Calculated properties

Task: estimate the DFT-PBEsol result for tetragonal Cd4SSeTe2 in P-42m.
Answer: E_form -0.5 eV atom⁻¹

Q: What does rSCAN give for Ti2Pt2GeC in R3m?
A: The E_form is -0.2 eV atom⁻¹.

Task: estimate the DFT-HSE06 result for hexagonal CsZnP in P-6m2.
Answer: E_form -0.5 eV atom⁻¹

Q: What does BEEF-vdW give for orthorhombic LiH2I in Pmmn?
A: The E_form is -0.7 eV atom⁻¹.

Task: estimate the SG4 result for trigonal AlSBr in P3m1 (remark: doubtful: it includes the strain energy of another functional's geometry).
Answer: E_form -1.1 eV atom⁻¹

Q: What does DFT-PBEsol give for monoclinic Rb2TiCl2I4 in C2/m?
A: The E_form is -1.5 eV atom⁻¹.

Q: What does DFT (LDA) give for ZnPb3Te4 in R3m (remark: doubtful: it includes the strain energy of another functional's geometry)?
A: The E_form is -0.1 eV atom⁻¹.

Task: estimate the PET-OMat-S (machine-learned potential) result for rhombohedral Ni3InSnSe2 in R-3m.
Answer: E_form -0.3 eV atom⁻¹